Simulation summary

Q: What does PBEsol give for BaSr3Pd4Te4 (space group C2)?
A: The energy of mixing ΔE_mix (reference states: BaPdTe and SrPdTe, both in space group I41md) is 4.430 meV/atom.